Calculated properties

We ran r2SCAN on hafnium-site lutetium adjacent to hafnium-site niobium in monoclinic HfO$_{2}$ in P2$_{1}$/c (q = 0) (remark: such values missed their lab check, which had only other elements) and found that its initial-state Hf 4f core-level binding energy shift relative to the pristine crystal for an atom 3.1 Å from the defect center is -0.11 eV. When an O atom (bonded to 2 Ga and 1 Zn; 1.64 Å from the defect) at interstitial H (charge +1; as a hydroxyl; nearest metals Zn at 2.3 Å, Zn at 2.4 Å, Ga at 2.5 Å, Zn at 2.6 Å and Ga at 2.7 Å) in amorphous In-Ga-Zn-O (In:Ga:Zn = 1:3:6) is calculated with LAK on r²SCAN geometries (remark: such values missed their lab check; a learned potential made the glass), the ¹⁷O quadrupolar coupling constant C_Q is 4.16 MHz. We ran r²SCAN molecular dynamics on one impact of a neutral 25 eV Xe atom on ML WSe$_{2}$ (normal incidence, aimed 0.1 Å from the highest W atom, path passing 1.84 Å from one top Se and 1.87 Å from another, slab at 0 K, depth below the host's highest atom (negative above)) (remark: one trajectory, not a mean) and found that its depth of the impinging particle after 1.3 fs of simulation time is -3.82 Å, its depth of the impinging particle after 11.6 fs of simulation time is -3.20 Å, its depth of the impinging particle after 22.3 fs of simulation time is -2.55 Å, its depth of the impinging particle after 33.5 fs of simulation time is -1.90 Å, its depth of the impinging particle after 46.2 fs of simulation time is -1.27 Å and its depth of the impinging particle after 52.7 fs of simulation time is -1.02 Å. When Sr$_{5}$Ti$_{4}$O$_{13}$ (Ruddlesden–Popper) with 2 Al-for-Ti substitution(s) and 1 O vacancy per 2 f.u. (lowest-energy arrangement found, stress-free, space group C2, axes of the ideal Ruddlesden-Popper cell with a ≤ b, single domain at 0 K, clamped strain) is calculated with r²SCAN+rVV10 with PBEsol's Born charges and ε∞ (remark: this method missed its lab check; the cell is polar, so this may be a frozen ferroelectric's response), the dielectric constant along b between fields of ±1 MV/cm is 73.8, the change in polarization along b on applying 1 MV/cm is 6.45 μC/cm² and the stored energy density U under an electric field of 1 MV/cm along b is 2.94 J/cm³.